First-principles data

Compound; Space group; Functional; Result
CaGeN2; I-42d, #122; r²SCAN with spin-orbit coupling; "proportion of Rashba-type spin texture at the CB edge calculated with r²SCAN 0.00 %; valence-band-edge valley splitting calculated with r²SCAN 0.000 meV"
ordered Hg0.2Cd0.8S; R3m, #160; r²SCAN with spin-orbit coupling; "proportion of Rashba-type spin texture at the CB edge calculated with r²SCAN 100 %; uniaxial spin fraction at the CB edge (r2SCAN) 50 %; overall weight of one spin axis in the CB-edge spin texture with the r2SCAN meta-GGA 50 %; valence-band-edge valley splitting calculated with r²SCAN 0.000 meV"